1. CoNi5Si3 (Amm2): r2SCAN (remark: the magnetic order is undecided) largest atomic moment 1.01 μB, magnetisation 0.10 T, size of the spin polarisation at Fermi level 1 %, lead of parallel spins over the best other order 3 meV per magnetic atom
2. KMo2O8Y (Pbcn): r²SCAN+rVV10 bulk modulus 40 GPa
3. Mg2N4SiZn2 (P-1): r²SCAN+rVV10 formation energy -0.83 eV per atom
4. Au2Mn2O5 (P-1): r²SCAN+U volume 12.4 Å³ per atom
5. KNaNpO3 (C2/m): r2SCAN (remark: the magnetic order is undecided) largest atomic moment 2.63 μB, magnetisation 0.37 T
6. beta-NaFeO2-type lithium thiogallate: r²SCANh formation energy -1.22 eV per atom
7. Cr2GeZn (P213): r2SCAN formation energy -0.02 eV per atom
8. CaRu2Se5 (Cmc21): r2SCAN density 6.55 g/cm³, energy above competing phases 52 meV/atom, cohesive energy 4.34 eV/atom
9. zirconyl nitrate (Pnma): r²SCAN+rVV10 formation energy -1.29 eV per atom
10. CuInZn (Imma): r²SCAN+rVV10 density 8.55 g/cm³, energy above competing phases 87 meV/atom, cohesive energy 2.83 eV/atom, states at Fermi level 0.29 per eV per atom
11. CsLiMn2P2 (P4/nmm): r²SCAN+rVV10 magnetic moment 0.00 μB per atom
12. BaBe2N2 (I4/mcm): r2SCAN calculated band gap 1.59 eV